Crystal  Symmetry  Theory  Remark  Result
triclinic SnAgF6  #2  DFT-r2SCAN  -  maximum phonon wavenumber 645 cm⁻¹; highest Γ-point LO phonon wavenumber 645 cm⁻¹; average phonon frequency ⟨ω⟩ 262 cm⁻¹; TD derived from the average phonon frequency 502 K; largest frequency gap in the phonon band structure 23 cm⁻¹; ZPE 48.7 meV atom⁻¹
triclinic CuC2S2O6F6  #2  r2SCAN+rVV10  -  maximum phonon wavenumber 1334 cm⁻¹; highest Γ-point LO phonon wavenumber 1333 cm⁻¹; average phonon frequency ⟨ω⟩ 518 cm⁻¹; TD derived from the average phonon frequency 993 K; largest frequency gap in the phonon band structure 222 cm⁻¹; ZPE 96.3 meV atom⁻¹
orthorhombic ZrAlCuS4  #74  DFT-r2SCAN  may be too low, without LO-TO splitting  maximum phonon wavenumber 419 cm⁻¹
cubic Ru4BaSb12  #204  DFT-r2SCAN  -  maximum phonon wavenumber 218 cm⁻¹; average phonon frequency ⟨ω⟩ 138 cm⁻¹; TD derived from the average phonon frequency 264 K; largest frequency gap in the phonon band structure 0 cm⁻¹; ZPE 25.6 meV atom⁻¹; cV(298 K) 0.203 J g⁻¹ K⁻¹
tetragonal AuCs5Br4  #139  r2SCAN+rVV10  -  maximum phonon wavenumber 109 cm⁻¹; highest Γ-point LO phonon wavenumber 109 cm⁻¹; average phonon frequency ⟨ω⟩ 58 cm⁻¹; TD derived from the average phonon frequency 112 K; largest frequency gap in the phonon band structure 0 cm⁻¹; ZPE 10.9 meV atom⁻¹
monoclinic IrPdSr2O6  #12  DFT-r2SCAN  -  maximum phonon wavenumber 727 cm⁻¹; average phonon frequency ⟨ω⟩ 320 cm⁻¹; TD derived from the average phonon frequency 614 K; largest frequency gap in the phonon band structure 103 cm⁻¹; ZPE 59.5 meV atom⁻¹; cV(298 K) 0.349 J g⁻¹ K⁻¹
V2P5O16  P2/c  r2SCAN+U  has imaginary modes; may be too low, without LO-TO splitting  maximum phonon wavenumber 1201 cm⁻¹
orthorhombic RhYO3  #62  DFT-r2SCAN  -  maximum phonon wavenumber 655 cm⁻¹; highest Γ-point LO phonon wavenumber 655 cm⁻¹; average phonon frequency ⟨ω⟩ 352 cm⁻¹; TD derived from the average phonon frequency 674 K; largest frequency gap in the phonon band structure 0 cm⁻¹; ZPE 65.4 meV atom⁻¹
orthorhombic Li2Na2B2O5  #63  DFT-r2SCAN  -  maximum phonon wavenumber 1509 cm⁻¹; highest Γ-point LO phonon wavenumber 1508 cm⁻¹; average phonon frequency ⟨ω⟩ 502 cm⁻¹; TD derived from the average phonon frequency 962 K; largest frequency gap in the phonon band structure 152 cm⁻¹; ZPE 93.3 meV atom⁻¹
LiSb2F7  Pnma  r2SCAN+rVV10  -  maximum phonon wavenumber 644 cm⁻¹; highest Γ-point LO phonon wavenumber 644 cm⁻¹; average phonon frequency ⟨ω⟩ 262 cm⁻¹; TD derived from the average phonon frequency 502 K; largest frequency gap in the phonon band structure 24 cm⁻¹; ZPE 48.7 meV atom⁻¹
trigonal CuNiSb2  #164  DFT-r2SCAN  -  maximum phonon wavenumber 237 cm⁻¹; average phonon frequency ⟨ω⟩ 135 cm⁻¹; TD derived from the average phonon frequency 260 K; largest frequency gap in the phonon band structure 9 cm⁻¹; ZPE 25.2 meV atom⁻¹; cV(298 K) 0.262 J g⁻¹ K⁻¹
C15 Pd2Ca  #227  DFT-r2SCAN  -  maximum phonon wavenumber 251 cm⁻¹; average phonon frequency ⟨ω⟩ 138 cm⁻¹; TD derived from the average phonon frequency 265 K; largest frequency gap in the phonon band structure 0 cm⁻¹; ZPE 25.7 meV atom⁻¹; cV(298 K) 0.284 J g⁻¹ K⁻¹